DFT results

HSE predicts that a C atom (bonded to 4 Si at 1.86 to 1.92 Å; 3.1 Å from the defect's centre; 6.4 Å into the 4H-SiC from the interface at the Si face (0001) of 4H-SiC) at Si on C's site (charge +1; spin moment 1 μB; 6.4 Å into the 4H-SiC from the interface at the Si face (0001) of 4H-SiC) in a stack of 4H-SiC slab with SiO2-covered polar surfaces (remark: one small model of the interface; not converged with the cell's size) has a ground-state C partial charge from intrinsic atomic orbitals of -1.01 e.